SiSeS in Pbcm, Pbcm order with 67% unlike pairs | LDA (remark: doubtful: it includes the strain energy of another functional's geometry) | energy relative to the Pbcm order with 33% unlike pairs: 1.122 meV/atom